r2SCAN meta-GGA predicts that a (100) film of CsK2Au2 (about 10 Å thick (on the ordered crystal's own axes)) has a D(E) averaged from about 0.2 eV below to about 0.2 eV above E_F of 0.490 states/eV per atom.

r2SCAN meta-GGA gives an Ag8 Cu1(0 1 0) slab (space group No. 2) (9.7 Å film) (remark: doubtful) a D(E) averaged from about 0.2 eV below to about 0.2 eV above E_F of 0.305 states/eV per atom.

DFT (PBEsol) predicts that a thin film exposing the (100) face of Al1 Cu1 Zn2 (about 9 Å thick (on the ordered crystal's own axes), with In for the outermost Al) has a D(E) averaged from about 0.2 eV below to about 0.2 eV above E_F of 0.266 states/eV per atom.

HSE12 predicts that a (111) film of TaH2 (about 10 Å thick, with Cl for the outermost H) has a D(E) averaged from about 0.2 eV below to about 0.2 eV above E_F of 0.275 states/eV per atom.

OFR2 predicts that the (100) surface of LaPd2Ga2 (space group P4/nmm) (4.4 Å film) (remark: doubtful) has a D(E) averaged from about 0.2 eV below to about 0.2 eV above E_F of 0.674 states/eV per atom.

DFT (PBEsol) predicts that the (100) surface of CoAuCu4Sn6 (space group C2/m) (18.7 Å film) has a D(E) averaged from about 0.2 eV below to about 0.2 eV above E_F of 0.498 states/eV per atom.

HSE06 hybrid DFT gives Au1 In4 Ir1 Sr2 (space group No. 38) a D(E) averaged from about 0.2 eV below to about 0.2 eV above E_F of 0.417 states/eV per atom.

DFT (PBEsol) gives the (001) surface of Ti6CN3 (space group P21/m) (8.3 Å film) a D(E) averaged from about 0.2 eV below to about 0.2 eV above E_F of 0.628 states/eV per atom.

AM05 gives Al5 Ta1 Ti4 (space group No. 123) a D(E) averaged from about 0.2 eV below to about 0.2 eV above E_F of 0.827 states/eV per atom.

optPBE-vdW predicts that an Au5 Ba1(10-10) slab (space group No. 191) (16.0 Å film) has a D(E) averaged from about 0.2 eV below to about 0.2 eV above E_F of 0.377 states/eV per atom.

vdW-DF3-opt2 predicts that an Al3 Ni1 Y3 Zn2(10-10) slab (space group No. 189) (18.0 Å film) has a D(E) averaged from about 0.2 eV below to about 0.2 eV above E_F of 0.764 states/eV per atom.

DFT-LDA predicts that a 2D slab of Nb1 Te5 (space group No. 63) (2 layers) has a D(E) averaged from about 0.2 eV below to about 0.2 eV above E_F of 0.447 states/eV per atom.

DFT (PBEsol) predicts that an As2 Ni8 Sn1(1 0 0) slab (space group No. 2) (8.2 Å film) has a D(E) averaged from about 0.2 eV below to about 0.2 eV above E_F of 0.823 states/eV per atom.

r²SCAN+SOC gives a Ge2 Hf2 Nb1 Ta1(0 0 1) slab (space group No. 71) (14.7 Å film) a D(E) averaged from about 0.2 eV below to about 0.2 eV above E_F of 0.496 states/eV per atom.

HSE06 hybrid DFT gives a thin film exposing the (100) face of Au1 Ga1 Ni2 (about 9 Å thick (on the ordered crystal's own axes), with Co for the outermost Ni) a D(E) averaged from about 0.2 eV below to about 0.2 eV above E_F of 0.286 states/eV per atom, a spin polarization P close to the Fermi level of -4.38 % and a maximum atom-resolved spin moment of 2.194 μB.

r²SCAN+SOC gives a Ba1 Ir1 Rh1 Sn2(1 0 0) slab (space group No. 129) (9.2 Å film) a D(E) averaged from about 0.2 eV below to about 0.2 eV above E_F of 0.599 states/eV per atom.

optB88-vdW predicts that PdNb2S2Se4 (space group C2/m) has a D(E) averaged from about 0.2 eV below to about 0.2 eV above E_F of 0.193 states/eV per atom.

LDA (VWN) predicts that the (100) surface of MnCo (space group Pmma) (11.6 Å film) has a D(E) averaged from about 0.2 eV below to about 0.2 eV above E_F of 1.298 states/eV per atom.

r²SCAN+SOC gives F6 Li2 Nb1 (space group No. 162) a D(E) averaged from about 0.2 eV below to about 0.2 eV above E_F of 1.330 states/eV per atom.

HSE06 hybrid DFT gives the (101) surface of Zr5Mo (space group P4/mmm) (9.5 Å film) a D(E) averaged from about 0.2 eV below to about 0.2 eV above E_F of 1.055 states/eV per atom.

rVV10 gives a sheet of Si2Te (space group Cmcm) (1 layer) a D(E) averaged from about 0.2 eV below to about 0.2 eV above E_F of 0.139 states/eV per atom.

HSE12s predicts that a C2 N1 Ti6(0 0 1) slab (space group No. 136) (9.2 Å film) has a D(E) averaged from about 0.2 eV below to about 0.2 eV above E_F of 0.555 states/eV per atom.

HSE06 hybrid DFT gives a Mo3 Nb2 Ta1(1 1 0) slab (space group No. 123) (4.5 Å film) a D(E) averaged from about 0.2 eV below to about 0.2 eV above E_F of 0.901 states/eV per atom.

DFT (PBEsol) gives an Au1 Ca2 Pt1(1 1 0) slab (space group No. 123) (12.4 Å film) (remark: doubtful) a D(E) averaged from about 0.2 eV below to about 0.2 eV above E_F of 0.457 states/eV per atom.